Simulation summary

The (110) surface of boron nitride (BN) (F-43m, #216) was studied in r²SCAN, where its γ_surf equals 2.9 J/m². Within r²SCAN, the (100) surface of intermetallic Zr6Ni7Sn6 (P-4m2, #115) (no spin) is found to have a γ_surf of 1.9 J/m². The (20-1) surface of arsenic(II) sulfide (As4S4) (C2/c, #15) was studied in r2SCAN+rVV10, where its γ_surf equals 0.2 J/m². Within r²SCAN, the (210) surface of NaBaSnTaO6 (F-43m, #216) (remark: may be polar) is found to have a γ_surf of 1.6 J/m².